H-doped Mo(110)/bilayer graphene coincidence interface, one solute atom per 1.12 nm², matched at 16:22 surface cells, rotated by 6.2°, graphene strained by -0.1% and -2.6% / r2SCAN+rVV10 (remark: not checked against measurements; an idealized interface, with no sites tried inside the graphene) / impurity segregation energy at the preferred site with respect to an interstitial position in bulk Mo (negative = exothermic): -1.04 eV